DFT results

tetragonal Ba2InVO6 (P4/mmm, no. 123) by WC => density of states within about 0.2 eV of the Fermi level 0.112 states/eV per atom
tetragonal Fe2Co2N (P4/mmm, no. 123), (001)-plane biaxial strain: +0.8% by r2SCAN => density of states within about 0.2 eV of the Fermi level 0.682 states/eV per atom, spin polarisation near the Fermi level -70.79 %, largest spin moment on one atom 2.786 μB